Calculated properties

| Compound | Symmetry | Functional | Result |
|---|---|---|---|
| Cu16 Ge7 Ru1 S32 Zn8 | #81 | r²SCANh | calculated E_gap with SO coupling 1.38 eV; theoretical density 4.45 g/cc; decomposition energy (negative if stable) 20 meV atom⁻¹ |
| Al11 Cu12 S12 Te12 Tl1 | #1 | B3LYP | calculated E_gap with SO coupling 1.33 eV; theoretical density 4.51 g/cc; decomposition energy (negative if stable) 129 meV atom⁻¹ |
| Gd16Si8O37 | P1 | HSE06 | calculated E_gap with SO coupling 3.79 eV |
| Ca7 Ge16 O40 Pt1 | #6 | r²SCANh | calculated E_gap with SO coupling 2.29 eV; theoretical density 5.45 g/cc; decomposition energy (negative if stable) 43 meV atom⁻¹ |